Calculated properties

* MgSnAsP [I2$_1$2$_1$2$_1$]: hybrid DFT (HSE06) calculated least direct gap 1.72 eV, calculated band gap with spin-orbit coupling 1.66 eV
* Ge4Si5O18 [C2/c]: hybrid DFT (HSE06) calculated least direct gap 5.89 eV
* 4H-AlN: r2SCAN+rVV10 calculated least direct gap 4.85 eV [experiment: AlN (4H, P63mc): band gap 5.9 eV (film, 298 K, approximate value, epitaxial layer on 4H-SiC, reflectance spectra)]
* InAl$_2$Sb$_3$ [Amm2]: hybrid DFT (HSE06) calculated least direct gap 1.41 eV